The reaction [C8H17S]* + MoO2Cl2 → Cl* + [C8H17S]MoO2Cl* at a full inhibitor layer of 1-octanethiol (bound by OctSH → C8H17S* + ½ H2; 5.6 per nm²), less one molecule per cell, on clean (100)-oriented TiN surface (1.78 nm² surface unit cell) was studied in optB88-vdW//r2SCAN+rVV10 (remark: not checked against measurements; in the adsorbed product the ligand only bridges to the surface; other bonds change too; the reference layer relaxed to a lower form), where its ΔE, separated reactants → adsorbed products equals -2.36 eV.
(1,3-cyclohexadiene)(methylcyclopentadienyl)iridium adsorbed on a full inhibitor layer of (dimethylamino)trimethylsilane (bound by SiMe3(NMe2) + H* → SiC3H9* + C2H7N; 2.8 per nm²), less one molecule per cell, on amorphous SiO2 with 4.1 OH per nm² (1.45 nm² cell, gas at 10 Pa) was studied in transition-state theory on r2SCAN+rVV10 (remark: not checked against measurements; one patch of a glass that a learned potential made; the slab has a lower form; with estimated vibrations), where its log10 θ_eq of the intact molecule at 250 °C, neglecting reactions equals -8.4.
Within r2SCAN+rVV10, the reaction MoCl5 → MoCl4* + Cl* at a full inhibitor layer of (dimethylamino)trimethylsilane (bound by SiMe3(NMe2) → SiC3H9* + C2H6N*; 1.1 per nm²), less one molecule per cell, on ruthenium (0001) surface with an ordered (2×2) oxygen adlayer in hcp hollows at 1/4 monolayer coverage (1.76 nm² surface unit cell) (remark: not checked against measurements; an unconfirmed saddle; other bonds change too) is found to have an apparent activation energy relative to the separated reactants of -4.26 eV, an activation energy E_a referenced to the adsorbed state of 0.43 eV and a transition-state destabilization by the inhibitor (positive if raised), inhibited minus uninhibited surface at their respective best sites of -0.05 eV.
Tetraisopropoxohafnium adsorbed on amorphous HfO2 surface with an OH density of 6.7 nm⁻² (2.39 nm² surface unit cell) was studied in transition-state theory on optB88-vdW//r2SCAN+rVV10 (remark: not checked against measurements; one patch of a glass that a learned potential made), where its Arrhenius activation energy for molecular desorption (250 °C) equals 3.30 eV, its log10[k_des,mol (s⁻¹)] at 150 °C equals -15.8, its log10[k_des,mol (s⁻¹)] at 250 °C equals -8.3, its log10[k_des,mol (s⁻¹)] at 350 °C equals -3.2 and its log10[k_des,mol (s⁻¹)] at 450 °C equals 0.5.
Tricarbonyl(1,3-cyclohexadiene)ruthenium adsorbed on a full inhibitor layer of acetic acid (bound by AcOH → C2H3O2* + ½ H2; 6.7 per nm²), less one molecule per cell, on bare Cu(111) (1.48 nm² cell) was studied in rev-vdW-DF2//r2SCAN+rVV10 (remark: not checked against measurements), where its E_ads of the molecule (negative = bound) equals -0.54 eV.
Within HSE06-D3(BJ)//r2SCAN+rVV10, the reaction O-H* + Ru(PhEt)(Et-chd) → O-Ru(Et-chd)(PhEt·H)* (Ru(PhEt)(Et-chd) = (1-ethyl-1,4-cyclohexadiene)(ethylbenzene)ruthenium) on amorphous MoO3 with 4.1 OH per nm² (a model of molybdenum's native oxide) (1.46 nm² cell) (remark: r2SCAN+rVV10 missed its lab check on barriers; a higher saddle may lie on the way; a lower path may exist; one patch of a glass that a learned potential made) is found to have an activation energy E_a referenced to the adsorbed state of 1.41 eV and an apparent activation energy relative to the separated reactants of -0.78 eV.
Within r2SCAN+rVV10, the reaction Mo(PhEt)* + H2 → MoH(PhEt)* + H* (with that H on an atom that held the fragment) on amorphous WO3 with 4.1 OH per nm² (a model of tungsten's native oxide), carrying the product of Mo(PhEt)2 → Mo(PhEt)* + PhEt (1.46 nm² cell) (remark: not checked against measurements; one patch of a glass that a learned potential made; the path runs on past a lower product; the precursor's own reaction is doubtful) is found to have a ΔE, separated reactants → adsorbed products of 0.25 eV.
The reaction Hf(NMe2)4 → C8H23HfN4* + H* (by C-H scission; Hf(NMe2)4 = tetrakis(dimethylamido)hafnium) at a full inhibitor layer of pyridine (bound by pyridine → C5H4N* + H*; 3.8 per nm²) on clean C54-TiSi2(001) (lateral cell area 1.57 nm², under 10 Pa of gas) was studied in transition-state theory on r2SCAN+rVV10 (remark: not checked against measurements; the slab has a lower form; with estimated vibrations), where its log10 of the first-order rate constant for reaction of the adsorbed species, in s⁻¹, at 250 °C equals -14.7, its decadic logarithm of the reverse reaction rate constant, k in s⁻¹, at 250 °C equals 3.9 and its lg of the reactive collision probability at the surface at 250 °C equals -27.8.
Within transition-state theory on optB88-vdW//r2SCAN+rVV10 (no better than guessing on published processes), the initial uptake of dimethylbis(methylcyclopentadienyl)hafnium with no inhibitor on TiN(111) bearing a full monolayer of O on the next N sites, one third of them capped with H, vs. amorphous SiO2 at 4.1 OH/nm² (p_precursor = 10 Pa) (remark: r2SCAN+rVV10 missed its lab check on sticking probabilities; first steps on ideal surfaces, not a film's selectivity; one patch of a glass that a learned potential made; the slab has a lower form; this approach missed its lab check on selectivity; uptake on oxidised TiN may be too high) is found to have an orders of magnitude in uptake-rate ratio, oxidized TiN over SiO2, at 150 °C of -0.4, an orders of magnitude in uptake-rate ratio, oxidized TiN over SiO2, at 250 °C of -1.1 and an orders of magnitude in uptake-rate ratio, oxidized TiN over SiO2, at 350 °C of -1.4.
Within transition-state theory on optB88-vdW//r2SCAN+rVV10, H2 adsorbed on Cu2O(100) with 5.6 bridging OH per nm² (a model of copper's native oxide), carrying the product of O-H* + Mo(MeCp)(CO)2(NO) → O-Mo(CO)2(NO)* + MeCpH (lateral cell area 1.43 nm², under 10 Pa of gas) (remark: not checked against measurements) is found to have a log10 θ_eq of the intact molecule at 250 °C, neglecting reactions of -10.0.
The reaction Ru(tmm)(CO)3 → Ru(tmm)(CO)2* + CO (Ru(tmm)(CO)3 = tricarbonyl(trimethylenemethane)ruthenium) at a full inhibitor layer of pinacolborane (bound by HBpin + H* → BC6H12O2* + H2; 1.7 per nm²) on amorphous Si3N4 with 4.3 NH2 and 4.3 NH per nm² (1.16 nm² cell) was studied in ωB97M-V//r2SCAN+rVV10 (remark: not checked against measurements; from a constrained structure, not a true saddle; its edge-sharing tetrahedra may be unusually reactive; one patch of a glass that a learned potential made; the constraint may raise the top; the slab has a lower form), where its apparent activation energy relative to the separated reactants equals 2.20 eV, its activation energy E_a referenced to the adsorbed state equals 2.84 eV and its transition-state destabilization by the inhibitor (positive if raised), inhibited minus uninhibited surface at their respective best sites equals 1.35 eV.
The reaction MoO2(acac)2 → MoO2(acac)* + acac* (MoO2(acac)2 = bis(acetylacetonato)dioxomolybdenum) on hydroxylated m-ZrO2(-111) surface (4.5 bridging OH/nm²) (1.33 nm² surface unit cell) was studied in r2SCAN+rVV10 (remark: this method missed its lab check on barriers; a lower path may exist; the saddle may be that of another motion), where its apparent activation energy relative to the separated reactants equals -1.16 eV.
The reaction MoO2Br* + H2 → MoHO2* + HBr on disordered RuO2 layer on Ru(0001), with 3.8 OH per nm² (a model of ruthenium's native oxide), carrying the product of O-H* + MoO2Br2 → O-MoO2Br* + HBr (1.57 nm² surface unit cell) was studied in optB88-vdW//r2SCAN+rVV10 (remark: not checked against measurements; its electronic state is in doubt; one patch of a glass that a learned potential made), where its activation energy E_a referenced to the adsorbed state equals 1.42 eV, its apparent activation energy relative to the separated reactants equals 1.31 eV, its ΔE, separated reactants → adsorbed products equals 1.05 eV, its reaction energy including product desorption, relative to the separated reactants equals 1.39 eV and its desorption energy E_des of the gas-phase product equals 0.34 eV.
MoCl5 adsorbed on a full inhibitor layer of pinacolborane (bound by HBpin → BC6H12O2* + ½ H2; 2.6 per nm²), less one molecule per cell, on pristine Mo(110) (1.54 nm² surface unit cell) was studied in r2SCAN+rVV10, where its Mo height of the precursor above the pristine layer's top heavy atom equals -3.2 Å.
Within rev-vdW-DF2//r2SCAN+rVV10, the reaction Al(iBu)3 → Al(iBu)2* + iBu* (Al(iBu)3 = triisobutylaluminium) at a full inhibitor layer of (dimethylamino)trimethylsilane (bound by SiMe3(NMe2) → SiC5H14N* + ½ H2; 2.0 per nm²), less one molecule per cell, on pristine W(110) (1.48 nm² surface unit cell) (remark: not checked against measurements) is found to have a ΔE, separated reactants → adsorbed products of -1.73 eV.
Within transition-state theory on r2SCAN+rVV10, bis(acetylacetonato)dioxomolybdenum adsorbed on a full inhibitor layer of acetic acid (bound by AcOH + OH* → C2H3O2* + H2O; 5.4 per nm²) on amorphous Al2O3 surface with an OH density of 7.2 nm⁻² (1.11 nm² surface unit cell) (remark: not checked against measurements; crowded by its periodic images; one patch of a glass that a learned potential made; the reference layer relaxed to a lower form; the slab has a lower form; with estimated vibrations) is found to have an Arrhenius activation energy for molecular desorption (250 °C) of 0.88 eV, a log10 of the frequency factor for molecular desorption in s⁻¹ at 250 °C of 18.6, a log10[k_des,mol (s⁻¹)] at 150 °C of 8.1, a log10[k_des,mol (s⁻¹)] at 250 °C of 10.1 and a log10[k_des,mol (s⁻¹)] at 350 °C of 11.4.